{"formula": "the reaction cyclo[CH2CH2CH2CH2CH2CH2]* → cyclo[CH2CH2CH2CH2CH2CH]* + H* on Ru(10-15)", "xc": "optB88-vdW//rev-vdW-DF2", "remark": "not checked against measurements", "surface reaction energy ΔE, each adsorbate in its own cell [eV]": -0.22}